the IrPt<sub>8</sub>(110) surface (space group I4/mmm, #139) (11.7 Å film) was studied in MACE-MPA-0 (machine-learned potential), where its surface energy equals 1.95 J m-2.
The (0001) surface of Ti2W3 (space group R-3m) (9.1 Å film) was studied in GGA-PBEsol, where its surface energy equals 2.83 J m-2.
the AlCuFeTi(110) surface (space group F-43m, #216) (16.6 Å film) was studied in EAM (force field), where its surface energy equals 1.45 J m-2.
Within GGA-PBEsol, the Ga<sub>2</sub>Ru(001) surface (space group Fddd, #70) (10.8 Å film) is found to have a surface energy of 1.90 J m-2.
the Cu<sub>2</sub>GeTe<sub>4</sub>Tl<sub>2</sub>(110) surface (space group Fmm2, #42) (8.3 Å film) was studied in HISS (remark: doubtful: it includes the strain energy of another functional's geometry), where its surface energy equals 0.15 J m-2.
Within HSE, the AlSc<sub>2</sub>Zn<sub>3</sub>(10-10) surface (space group P6<sub>3</sub>/mmc, #194) (13.6 Å film) (remark: doubtful: it includes the strain energy of another functional's geometry) is found to have a surface energy of 1.37 J m-2.
The (11-20) surface of GeSi3C (space group R-3m) (7.2 Å film) was studied in mBEEF (remark: doubtful: it includes the strain energy of another functional's geometry), where its surface energy equals 1.20 J m-2.
the Ga<sub>4</sub>La<sub>9</sub>(001) surface (space group I4/m, #87) (7.6 Å film) was studied in r²SCAN, where its surface energy equals 0.86 J m-2.
the BaCl<sub>4</sub>Pb(101) surface (space group P4/mmm, #123) (8.2 Å film) was studied in PET-OMat-S (machine-learned potential), where its surface energy equals 0.14 J m-2.
Within vdW-DF3-opt1, the HgTe<sub>5</sub>Zn<sub>4</sub>(100) surface (space group Imm2, #44) (8.7 Å film) (remark: doubtful: it includes the strain energy of another functional's geometry) is found to have a surface energy of 0.37 J m-2.
The (10-10) surface of Ba2NF (space group R-3m) (5.7 Å film) was studied in r²SCAN, where its surface energy equals 0.61 J m-2.
the Fe<sub>5</sub>Si(010) surface (space group Cmmm, #65) (5.9 Å film) was studied in HSEsol (remark: doubtful: it includes the strain energy of another functional's geometry), where its surface energy equals 2.88 J m-2.
the Ba<sub>2</sub>Ga<sub>2</sub>Pd(001) surface (space group C2/m, #12) (10.6 Å film) was studied in PET-MAD-S 1.6 (machine-learned potential), where its surface energy equals 0.57 J m-2.
the FeHf<sub>2</sub>In(110) surface (space group P4/mmm, #123) (6.4 Å film) was studied in WC (remark: doubtful: it includes the strain energy of another functional's geometry), where its surface energy equals 1.72 J m-2.
the Cu<sub>2</sub>Sc<sub>2</sub>Sn(110) surface (space group Cmmm, #65) (3.9 Å film) was studied in HISS (remark: doubtful: it includes the strain energy of another functional's geometry), where its surface energy equals 1.47 J m-2.
the Nb<sub>3</sub>RuTa<sub>2</sub>(010) surface (space group Cmmm, #65) (20.4 Å film) was studied in optB88-vdW (remark: doubtful: it includes the strain energy of another functional's geometry), where its surface energy equals 2.53 J m-2.
Within PET-MAD-S 1.6 (machine-learned potential), the AuCaZn<sub>2</sub>(010) surface (space group Cmcm, #63) (9.9 Å film) is found to have a surface energy of 0.81 J m-2.
Within LDA, the NbSbTi(100) surface (space group P4/nmm, #129) (8.8 Å film) (remark: doubtful: it includes the strain energy of another functional's geometry) is found to have a surface energy of 2.05 J m-2.
the SbU(001) surface (space group Fm-3m, #225) (18.3 Å film) was studied in LDA, where its surface energy equals 0.90 J m-2.
the Ir<sub>2</sub>NbTiY(100) surface (space group I-4m2, #119) (6.5 Å film) was studied in GGA-PBEsol, where its surface energy equals 2.09 J m-2.
the CoH<sub>6</sub>K<sub>2</sub>Mg(11-20) surface (space group P-3m1, #164) (11.5 Å film) was studied in PET-OMat-S (machine-learned potential), where its surface energy equals 0.16 J m-2.
Within GGA-PBEsol, the IrSn<sub>4</sub>(100) surface (space group P4/nbm, #125) (9.5 Å film) is found to have a surface energy of 1.10 J m-2.
the AgCa<sub>2</sub>GaN(001) surface (space group P2<sub>1</sub>/m, #11) (22.1 Å film) was studied in HSE (remark: doubtful: it includes the strain energy of another functional's geometry), where its surface energy equals 0.54 J m-2.
Within GGA-PBEsol, the (110) surface of TiTa4Mn5 (space group P4/mmm) (4.3 Å film) is found to have a surface energy of 2.94 J m-2.